DFT results

## hexagonal IrKTe₂ (P6₃/mmc, no. 194)
HSE06 results
computed minimum vertical band gap: 1.552 eV
harmonic average of the effective mass of holes over crystal directions: 0.628 m0

## monoclinic POFCl₂ (P2₁/c, no. 14), at a pressure of 2 GPa
GW (G0W0@HSE06) results
computed E_gap: 9.30 eV

## AsSeI (P3m1)
HLE16 results
effective mass of electrons: 2.27 m0

## tetragonal ordered Mg₀.₇₅Zn₀.₂₅O (I4/mmm, no. 139)
rSCAN results
computed E_gap: 3.26 eV

## hexagonal Fe₅W (P6̄2m, no. 189), constrained to the WNi₅ lattice
r²SCAN results
remark: doubtful
softest optical mode frequency at q = 0 (negative if unstable): -134.9 cm-1

## monoclinic WNiO₄ (P2/c, no. 13), +3% (100) biaxial strain
r²SCAN results
remark: not the ground state
computed E_gap: 1.72 eV
measured: unstrained WNiO4 (wolframite, P2/c): band gap = 2.97 eV

## tetragonal Al₂AgLiS₄ (I4̄, no. 82), constrained to the LiAgAl₂Se₄ lattice
PET-MAD-S 1.6 (machine-learned potential) results
remark: without LO-TO splitting
highest-frequency Γ mode without LO–TO splitting: 382 cm-1

## La2AgAuIn2Ga4 (C2), -0.8% biaxial strain in the (001) plane
PBEsol results
softest optical mode frequency at q = 0 (negative if unstable): 45.38 cm-1